First-principles data

Formula & Space group & System & Method & Remark & Result \\
\hline
baddeleyite-type HfO2 & - & N replacing O complexed with Al replacing Hf (N_O–Al_Hf), charge +3, at a 3-fold site of O, C1 symmetry, local vibrational mode: the 2nd highest of 2, an asymmetric O-N-O stretch & r²SCAN & - & KE(defect N)/KE(mode) 0.62; mode kinetic energy fraction on O at 1.37 Å from the defect's N 0.26; mode kinetic energy fraction on O at 1.30 Å from the defect's N 0.08 \\
Ge & - & substitutional P complexed with substitutional N (P_Ge–N_Ge), at the measured lattice, charge 0, C3v symmetry, local vibrational mode: the 3rd highest of 3 & r²SCAN & - & KE(defect P)/KE(mode) 0.16; maximum kinetic energy distribution (KED) fraction among the 3 germanium atoms 2.37 Å from the defect's phosphorus 0.07; 2nd highest kinetic energy distribution (KED) fraction among the 3 germanium atoms 2.37 Å from the defect's phosphorus 0.07; fraction of the mode's kinetic energy on a Ge atom 2.37 Å from the defect's P atom (3rd largest fraction among 3 such atoms) 0.07; KE(defect N)/KE(mode) 0.03 \\
4H-SiC & - & C self-interstitial complexed with a C-on-Si antisite defect (C_i–C_Si), 4H polytype, charge +1, Cs symmetry, local vibrational mode: the 2nd highest of 7 & r²SCAN & - & proportion of the vibrational mode's kinetic energy carried by the other atom of the defect's C pair 0.56; mode KE fraction on C at 1.48 Å from the defect C (maximum over 2 such atoms) 0.22; E_kin(atom)/E_kin(mode) for C at 1.48 Å from the defect C (smaller ratio of 2 such atoms) 0.17; angle between the c axis and the displacement of the other of the two C atoms in the defect 30 degrees \\
β-Si3N4 & - & vacant N site complexed with Mg replacing Si (Va_N–Mg_Si), charge -1, Cs symmetry, local vibrational mode: the highest of 2, mostly of atoms other than the defect's Mg & r²SCAN & - & mode kinetic energy fraction on N at 1.94 Å from the defect Mg atom (higher value of 2 such neighbors) 0.42; kinetic energy distribution (KED) fraction for the more weakly contributing of 2 N atoms located 1.94 Å from the defect Mg 0.31 \\
alpha-quartz SiO2 & P3_221 & N replacing O complexed with C replacing O (N_O–C_O), charge +1, C1 symmetry, local vibrational mode: the highest of 2, mainly a stretch of N-C & r²SCAN & - & KE(defect C)/KE(mode) 0.54; KE(defect N)/KE(mode) 0.44; inclination to the c axis of the motion of the carbon atom in the defect 57 degrees \\
ZrHfO4 & Pc & H at an interstitial site complexed with C replacing O (H_i–C_O), polar orthorhombic phase, Hf and Zr in alternate (001) planes, charge -3, at a 4-fold site of O, C1 symmetry, local vibrational mode: the highest of 4 & r²SCAN & the structure may be metastable in r2SCAN & KE(defect H)/KE(mode) 0.98 \\
GaN & - & H at an interstitial site complexed with O replacing N (H_i–O_N), charge 0, Cs symmetry, local vibrational mode: the 3rd highest of 4 & r²SCAN & - & KE(defect H)/KE(mode) 0.91; inclination to the c axis of the motion of the hydrogen atom in the defect 26 degrees \\
zinc-blende CdTe & F-43m & interstitial H, charge -1, C2v symmetry, local vibrational mode: the 2nd highest of 3 & r²SCAN & - & KE(defect H)/KE(mode) 0.99; angle of the mode eigenvector to a ⟨100⟩ axis at the defect's hydrogen atom 3 degrees \\
β-Ga2O3 & C2/m & Li on Ga's site next to interstitial H, charge -1, at a 4-fold site of Ga, Cs symmetry, local vibrational mode: the highest of 2, mainly a stretch of O-H & r²SCAN & - & KE(defect H)/KE(mode) 0.94; mode kinetic energy fraction on O at 0.97 Å from the defect's H 0.06 \\
bixbyite In2O3 & - & N at an interstitial site (N_i), charge +3, C2 symmetry, local vibrational mode: the 2nd highest of 3, an asymmetric O-N-O stretch & r²SCAN & - & KE(defect N)/KE(mode) 0.62; mode kinetic energy fraction on O at 1.27 Å from the defect N atom (higher value of 2 such neighbors) 0.19; kinetic energy distribution (KED) fraction for the more weakly contributing of 2 O atoms located 1.27 Å from the defect N 0.18; angle of the mode eigenvector to a ⟨110⟩ axis at the defect's nitrogen atom 15 degrees \\
alpha-Al2O3 & R-3c & C on O's site next to Zr on Al's site, charge -1, C1 symmetry, local vibrational mode: the 2nd highest of 2 & r²SCAN & may lie within the host's longitudinal optical band & KE(defect C)/KE(mode) 0.63; mode kinetic energy fraction on Al at 1.89 Å from the defect's C 0.07; inclination to the c axis of the motion of the carbon atom in the defect 78 degrees \\
ZnO & - & N replacing O complexed with Li replacing Zn (N_O–Li_Zn), charge -1, C3v symmetry, local vibrational mode: the 4th highest of 4, in a phonon gap & r²SCAN & - & KE(defect Li)/KE(mode) 0.79; squared amplitude of the normalized mass-weighted eigenvector on a nearby Zn atom (larger value of 2 such atoms) 0.04; fractional contribution of a nearby zinc atom to the kinetic energy of the mode (lesser of 2 such contributions) 0.04; inclination to the c axis of the motion of the lithium atom in the defect 2 degrees \\
rutile SnO2 & P4_2/mnm & H at an interstitial site complexed with a vacant O site (H_i–Va_O), charge +1, C2v symmetry, local vibrational mode: the 2nd highest of 3 & r²SCAN & the H fills the vacancy & KE(defect H)/KE(mode) 0.80; mode kinetic energy fraction on O at 2.56 Å from the defect's H 0.02; inclination to the c axis of the motion of the hydrogen atom in the defect 0 degrees \\
Si & - & substitutional O (O_Si), charge -1, C2v symmetry, local vibrational mode: the highest of 2, an asymmetric Si-O-Si stretch & r²SCAN & - & KE(defect O)/KE(mode) 0.78; fraction of the mode's kinetic energy on a Si atom 1.68 Å from the defect's O atom (larger fraction of 2 such atoms) 0.11; kinetic energy fraction of the mode localized on the smaller contributor of the 2 Si neighbors at 1.68 Å from the defect O 0.11; angle of the mode eigenvector to a ⟨110⟩ axis at the defect's oxygen atom 0 degrees \\
cubic BAs & F-43m & interstitial H next to interstitial H, charge 0, C3v symmetry, local vibrational mode: the 5th highest of 6, a bend or wag of H across its bonds to As and B, 2-fold degenerate, in a phonon gap & r²SCAN & the cell may be too small & mode KE fraction carried by the defect H closest to As 0.51; mode kinetic energy fraction on the top contributor of 3 nearby B atoms 0.11; normalized kinetic energy distribution (KED) weight of the B atom contributing 2nd most to the mode out of 3 nearby 0.11; modal KE fraction (nearby B, 3rd highest value of 3) 0.11 \\
rutile (TiO2) & - & H at an interstitial site complexed with a vacant O site (H_i–Va_O), charge +1, C2v symmetry, local vibrational mode: the 2nd highest of 2 & r²SCAN & the perfect host has unstable modes in r2SCAN; the H fills the vacancy & KE(defect H)/KE(mode) 0.89; inclination to the c axis of the motion of the hydrogen atom in the defect 0 degrees \\